First-principles data

The etch step (*GeF)(*Si)2SiF + HF(g) → (*Si)2SiF2 + *GeHF (HF breaking the Si-Ge dimer bond) on Si0.5Ge0.5(100)-(2×1), with one F on each dimer atom (at the Si that starts bonded to F at 1.60, Si at 2.35, Si at 2.36 and Ge at 2.47 Å, whose 2.47 Å bond breaks, 1.22 nm² cell) was studied in HSE06-D3(BJ)//r²SCAN+rVV10 (remark: r2SCAN+rVV10 missed its lab check on barriers; one random arrangement of the alloy), where its ΔE‡ relative to the adsorbed reactants equals 1.47 eV.

The reaction O-Mn(iPr-amd)* + HCOOH → O-Mn(O2CH)* + HiPr-amd (co-reactant's ligand exchange; following O-H* + Mn(iPr-amd)2 → O-Mn(iPr-amd)* + HiPr-amd; the grafted Mn is bonded to one O and one OH of the surface; iPr-amd = N,N'-diisopropylacetamidinato) on α-cristobalite SiO$_{2}$(101) with 4.9 Q3 silanols (single Si-OH) per nm² (lateral cell area of 1.63 nm²) was studied in r²SCAN+rVV10 (remark: this method missed its lab check on barriers; no saddle was found; the barrier from the intact adsorbed state is unknown), where its energy barrier measured from the start of the path equals 0.00 eV and its maximum uphill energy along the full pathway through desorption, from any state to any later one equals 1.69 eV.

Within RPBE//r²SCAN+rVV10, the etch step (*N)SiF3 + HF(g) + HF(g) → *NH + HF(g) + SiF4(g) (HF breaking the last Si-N back bond, with a second HF as the proton's relay; once the site has reacted with 2 HF) on (0001) face of beta-Si$_{3}$N$_{4}$ carrying 6.0 OH and 6.0 NH groups per square nanometer (1.50 nm² slab model) (remark: r2SCAN+rVV10 missed its lab check on barriers; the adsorbed state has already changed a bond; the surface is metastable, as it has a lower form) is found to have a ΔE‡ relative to the adsorbed reactants of 1.65 eV.

Within rev-vdW-DF2//r²SCAN+rVV10, the reaction Si2Cl6(g) + H* → SiCl3* + SiHCl3(g) (exchange with a surface group; the two bonds swap partners) at a surface Ge atom on hydrogen-terminated Ge(111) surface (lateral cell area of 1.25 nm²) (remark: not checked against measurements) is found to have a forward reaction barrier from the adsorbed state of 1.90 eV, a ΔE‡ measured from the infinitely separated reactants of 1.58 eV, a reverse barrier from the adsorbed products of 2.46 eV and a maximum uphill energy along the full pathway through desorption, from any state to any later one of 1.90 eV.

Within HSE06-D3(BJ)//r²SCAN+rVV10 with a ωB97M-V cluster correction, the etch step FNO(g) → F (held as an anion, near the surface but with no covalent bond to it) + NO (near the surface, with no covalent bond to it), with none of the surface's bonds parted, where the NO is held as a cation (the first reaction of FNO near the Si-Si back bond of (*Si)2(*SiCl)SiCl) on Si(100)-(2×1), with one Cl on each dimer atom (1.18 nm² cell) (remark: r2SCAN+rVV10 missed its lab check on barriers; a lower path may exist; another bond may react more easily; the saddle may be that of another motion) is found to have a ΔE‡ relative to the adsorbed reactants of 0.03 eV, a transition-state energy minus the sum of the isolated reactant energies of 0.00 eV, an E$_{a}$,rev of 0.02 eV and an effective barrier (largest energy rise from an earlier to a later state along the pathway) of 0.03 eV.